Computed values

At the r2SCAN meta-GGA level, Lu4Pb2C (I4/mmm, No. 139) shows a B0 of 75 GPa. At the r2SCAN meta-GGA level, the Cu2RhO5(10-1) surface (C2/c, No. 15) (remark: on (10−1), next to O and Rh) shows an activation barrier Ea for H2(ads) dissociation calculated with the r2SCAN functional of 0.42 eV, an activation barrier Ea for dissociative adsorption of H2(g) calculated with the r2SCAN functional of 0.343 eV, a r²SCAN co-adsorption energy of adjacent H2 fragments of -0.88 eV and an ETS(H2 dissociation, r²SCAN) of 0.34 eV. According to r2SCAN meta-GGA, the (130) surface of Sr2CaP2 (Cmc21) has an ionization energy of 3.23 eV. According to r2SCAN meta-GGA, the hcp Tc(10-11) surface has a surface energy σ of 2.98 J/m2. According to r2SCAN meta-GGA, Sm2(CN2)3 (C2/m, No. 12) has a heat of formation of -0.91 eV/atom. According to r2SCAN meta-GGA, a Si interstitial defect (Si_i) in LaMg6Ga2 (P4/mmm, No. 123) has a binding energy Eb of one inserted Si atom of -1.22 eV, an effective volume of one added silicon atom of 29.3 Å3 and a Δμ_tot of the cell upon incorporation of a single Si atom of 0.00 μB. According to r2SCAN meta-GGA, a Be interstitial defect (Be_i) in β-Si3N4 (remark: with the framework broken) has a binding energy Eb of one inserted Be atom of -2.83 eV. At the the study of a defect in DD-RSH-CAM (with r2SCAN's lattice and size correction) level, Li on Mg's site in Mg3ZnO4 (Cm) shows a donor level below the CBM (DD-RSH-CAM) of 4.78 eV, a defect acceptor level above the VBM (DD-RSH-CAM) of 2.66 eV and a depth of the deepest CTL from the closest band edge (DD-RSH-CAM functional) of 2.66 eV.